Task: estimate the r2SCAN+rVV10 result for Ag4I3Br in I-42m.
Answer: phonon free energy Fph(50 K) 10 meV per atom, phonon free energy Fph(100 K) -3 meV per atom, phonon free energy Fph(200 K) -44 meV per atom, phonon free energy Fph(298 K) -97 meV per atom, phonon free energy Fph(600 K) -304 meV per atom and phonon free energy Fph(1000 K) -640 meV per atom

Q: What does r2SCAN meta-GGA give for NaDyPd6O8 in Pm-3?
A: The phonon free energy Fph(50 K) is 60 meV per atom, the phonon free energy Fph(100 K) is 58 meV per atom, the phonon free energy Fph(200 K) is 48 meV per atom, the phonon free energy Fph(298 K) is 30 meV per atom, the phonon free energy Fph(600 K) is -64 meV per atom and the phonon free energy Fph(1000 K) is -244 meV per atom.

Q: What does r2SCAN+rVV10 give for TlHoS2 in R-3m?
A: The phonon free energy Fph(50 K) is 26 meV per atom, the phonon free energy Fph(100 K) is 19 meV per atom, the phonon free energy Fph(200 K) is -6 meV per atom, the phonon free energy Fph(298 K) is -43 meV per atom, the phonon free energy Fph(600 K) is -197 meV per atom and the phonon free energy Fph(1000 K) is -462 meV per atom.

Q: What does r2SCAN meta-GGA give for Mg2Te2O7 in Cm?
A: The phonon free energy Fph(50 K) is 71 meV per atom, the phonon free energy Fph(100 K) is 69 meV per atom, the phonon free energy Fph(200 K) is 60 meV per atom, the phonon free energy Fph(298 K) is 43 meV per atom, the phonon free energy Fph(600 K) is -42 meV per atom and the phonon free energy Fph(1000 K) is -209 meV per atom.

Q: What does r2SCAN meta-GGA give for inverse spinel MgGa2O4 in P4_122?
A: The phonon free energy Fph(50 K) is 75 meV per atom, the phonon free energy Fph(100 K) is 74 meV per atom, the phonon free energy Fph(200 K) is 68 meV per atom, the phonon free energy Fph(298 K) is 56 meV per atom, the phonon free energy Fph(600 K) is -17 meV per atom and the phonon free energy Fph(1000 K) is -167 meV per atom.

Q: What does r2SCAN meta-GGA give for SrCa3O4 in Pm-3m?
A: The phonon free energy Fph(50 K) is 50 meV per atom, the phonon free energy Fph(100 K) is 48 meV per atom, the phonon free energy Fph(200 K) is 38 meV per atom, the phonon free energy Fph(298 K) is 19 meV per atom, the phonon free energy Fph(600 K) is -79 meV per atom and the phonon free energy Fph(1000 K) is -266 meV per atom.

Task: estimate the r2SCAN meta-GGA result for Y4N2SeS2 in C2/m.
Answer: phonon free energy Fph(50 K) 45 meV per atom, phonon free energy Fph(100 K) 43 meV per atom, phonon free energy Fph(200 K) 29 meV per atom, phonon free energy Fph(298 K) 5 meV per atom, phonon free energy Fph(600 K) -107 meV per atom and phonon free energy Fph(1000 K) -314 meV per atom

Q: What does r2SCAN+rVV10 give for GeSb4Te6S in P-3m1?
A: The phonon free energy Fph(50 K) is 17 meV per atom, the phonon free energy Fph(100 K) is 9 meV per atom, the phonon free energy Fph(200 K) is -22 meV per atom, the phonon free energy Fph(298 K) is -65 meV per atom, the phonon free energy Fph(600 K) is -240 meV per atom and the phonon free energy Fph(1000 K) is -532 meV per atom.

Q: What does r2SCAN meta-GGA give for Ba4La2RuSbO12 in C2/m?
A: The phonon free energy Fph(50 K) is 50 meV per atom, the phonon free energy Fph(100 K) is 47 meV per atom, the phonon free energy Fph(200 K) is 32 meV per atom, the phonon free energy Fph(298 K) is 9 meV per atom, the phonon free energy Fph(600 K) is -102 meV per atom and the phonon free energy Fph(1000 K) is -307 meV per atom.

Task: estimate the r2SCAN meta-GGA result for SrIr2B2 in Fddd.
Answer: phonon free energy Fph(50 K) 55 meV per atom, phonon free energy Fph(100 K) 52 meV per atom, phonon free energy Fph(200 K) 39 meV per atom, phonon free energy Fph(298 K) 17 meV per atom, phonon free energy Fph(600 K) -89 meV per atom and phonon free energy Fph(1000 K) -286 meV per atom

Task: estimate the r2SCAN+rVV10 result for KHg(CN)2Cl·H2O in Pnma.
Answer: phonon free energy Fph(50 K) 115 meV per atom, phonon free energy Fph(100 K) 111 meV per atom, phonon free energy Fph(200 K) 94 meV per atom, phonon free energy Fph(298 K) 69 meV per atom, phonon free energy Fph(600 K) -42 meV per atom and phonon free energy Fph(1000 K) -239 meV per atom

Q: What does r2SCAN meta-GGA give for Ca2AuN in Cmcm?
A: The phonon free energy Fph(50 K) is 37 meV per atom, the phonon free energy Fph(100 K) is 32 meV per atom, the phonon free energy Fph(200 K) is 12 meV per atom, the phonon free energy Fph(298 K) is -18 meV per atom, the phonon free energy Fph(600 K) is -150 meV per atom and the phonon free energy Fph(1000 K) is -385 meV per atom.

Q: What does r2SCAN meta-GGA give for Ba3MgRhO6 in R-3c?
A: The phonon free energy Fph(50 K) is 51 meV per atom, the phonon free energy Fph(100 K) is 48 meV per atom, the phonon free energy Fph(200 K) is 36 meV per atom, the phonon free energy Fph(298 K) is 14 meV per atom, the phonon free energy Fph(600 K) is -90 meV per atom and the phonon free energy Fph(1000 K) is -287 meV per atom.

Q: What does r2SCAN+U give for K3CrO4 in Fmm2?
A: The phonon free energy Fph(50 K) is 53 meV per atom, the phonon free energy Fph(100 K) is 50 meV per atom, the phonon free energy Fph(200 K) is 35 meV per atom, the phonon free energy Fph(298 K) is 11 meV per atom, the phonon free energy Fph(600 K) is -101 meV per atom and the phonon free energy Fph(1000 K) is -307 meV per atom.

Task: estimate the r2SCAN+rVV10 result for Au2SeS in Cm.
Answer: phonon free energy Fph(50 K) 29 meV per atom, phonon free energy Fph(100 K) 22 meV per atom, phonon free energy Fph(200 K) -3 meV per atom, phonon free energy Fph(298 K) -38 meV per atom, phonon free energy Fph(600 K) -189 meV per atom and phonon free energy Fph(1000 K) -449 meV per atom

Q: What does r2SCAN+rVV10 give for (H3O)2ZrF6 in C2/c?
A: The phonon free energy Fph(50 K) is 159 meV per atom, the phonon free energy Fph(100 K) is 158 meV per atom, the phonon free energy Fph(200 K) is 150 meV per atom, the phonon free energy Fph(298 K) is 138 meV per atom, the phonon free energy Fph(600 K) is 72 meV per atom and the phonon free energy Fph(1000 K) is -59 meV per atom.